{"compound": "amorphous Al2O3 with 7.2×10¹⁴ OH/cm²", "system": "reaction O-[C6H15Si]* + MoCl5 → O-MoCl4* + [C6H15Si]Cl at a full inhibitor layer of butyl(dimethylamino)dimethylsilane (bound by SiMe2(nBu)(NMe2) + H* → SiC6H15* + C2H7N; 2.7 per nm²), 1.11 nm² periodic slab model", "method": "rev-vdW-DF2//r²SCAN+rVV10", "remark": "not checked against measurements; one patch of a glass that a learned potential made; the separated products may be too high; the slab has a lower form", "reaction energy (from the separated reactants to the separated products) [eV]": -0.09}
{"compound": "Cu2O(100) with 5.6 bridging OH per nm² (a model of copper's native oxide)", "system": "reaction Ru(EtCp)(NC4H4) → Ru(NC4H4)* + EtCp* (Ru(EtCp)(NC4H4) = (ethylcyclopentadienyl)(pyrrolyl)ruthenium), 1.43 nm² cell", "method": "HSE06-D3(BJ)//r²SCAN+rVV10", "remark": "not checked against measurements", "reaction energy (from the separated reactants to the adsorbed products) [eV]": 1.41}
{"compound": "reaction Ir(hfac)* → Ir* + hfac* on Ir(111)", "system": "hfac: hexafluoroacetylacetonate", "method": "rev-vdW-DF2", "remark": "this method puts whole depositions too far uphill", "reaction energy (each species adsorbed separately) [eV]": 0.46}
{"compound": "bare W(110)", "system": "reaction MoOCl4 → MoOCl3* + Cl* at a full inhibitor layer of butylphosphonic acid (bound by BuPO3H2 → PC4H10O3* + ½ H2; 5.4 per nm²), 1.48 nm² cell", "method": "optB88-vdW//r²SCAN+rVV10", "remark": "not checked against measurements; includes a rearrangement of the surface; the inhibitors move aside, over an unknown barrier", "reaction energy (from the separated reactants to the adsorbed products) [eV]": -1.17}